Simulation summary

formula  space group  case  functional  remark  result
Ta5Nb  P2/m  (100) surface, 8.5-Å-thick slab  DFT-PBEsol  -  work function 3.90 eV
FeNbO4  Cmmm  (100) surface, 9.8 Å film  DFT-PBEsol  not the ground state  density of states within about 0.2 eV of the Fermi level 0.479 states/eV per atom; spin polarisation near the Fermi level -74.75 %; largest spin moment on one atom 3.582 μB